First-principles data

## α-titanium, vacancy-mediated gold diffusion on the titanium sublattice, path: the lowest for long-range travel within one plane
DFT-PBEsol results
remark: a rival form or path lies close; this method missed its lab check
migration volume ΔV$_m$ = ∂E$_m$/∂P: 0.9 Å3
strain derivative of the migration barrier for biaxial strain in the (001) plane (tensile positive): -49 meV/%
minimum strain derivative of the migration barrier over orientations, uniaxial stress along [100] (tensile strain positive): -55 meV/%
maximum strain derivative of the migration barrier over orientations, uniaxial stress along [100] (tensile strain positive): 67 meV/%